First-principles data

According to r²SCAN, Hf3Ni2Si4 (C2/m) has a density of electronic states g(E) within roughly 0.4 eV on either side of the Fermi level of 0.342 states/eV per atom.

At the HSE06 level, a slab model of the (110) surface of LaPtAs (film thickness ~7 Å, plane indexed on the ordered lattice, Eu replacing the outermost La atoms) shows a theoretical band-gap energy of 0.00 eV.